Calculated properties

compound  case  method  remark  acid ionization constant (pK_a) at 25 °C
the aqueous equilibrium [Ru(C2H7NO)(H2O)4]²⁺ + H2O ⇌ [Ru(C2H7NO)(OH)(H2O)4]⁺ + H⁺  ligand, in any protonation state: ethanolamine  ωB97M-V/SMD//B3LYP-D4 with 12 explicit outer waters plus a DLPNO-CCSD(T) correction found without them  the same calculation in ωB97M-V/SMD missed its lab check; the method's mean absolute error on like measurements is 1.9 log units  11.5
acid dissociation [Ba(C₂H₄NO₂)(H₂O)₈]⁺(aq) ⇌ [Ba(C₂H₄NO₂)(OH)(H₂O)₆](aq) + H₂O + H⁺(aq)  ligand, in any protonation state: glycinate  r²SCAN-D4/SMD//B3LYP-D4 with no outer waters and a literature proton hydration energy  the same calculation in ωB97M-V/SMD missed its lab check; the method's mean absolute error on like measurements is 4.0 log units  17.3
the aqueous equilibrium [Cr(HSO4)(H2O)5]²⁺ ⇌ [Cr(SO4)(H2O)5]⁺ + H⁺  ligand, in any protonation state: sulfate  PBE0-D3(BJ)/SMD//B3LYP-D4 with 12 explicit outer waters  the same calculation in ωB97M-V/SMD missed its lab check; the method's mean absolute error on like measurements is 2.2 log units; a structure keeps a stray imaginary mode  -4.6
[La(H₃SiO₄)(H₂O)₇]²⁺(aq) ⇌ [La(H₃SiO₄)(OH)(H₂O)₆]⁺(aq) + H⁺(aq)  ligand, in any protonation state: silicate  ωB97M-V/C-PCM//B3LYP-D4 with no outer waters and a literature proton hydration energy  the same calculation in ωB97M-V/SMD missed its lab check  6.4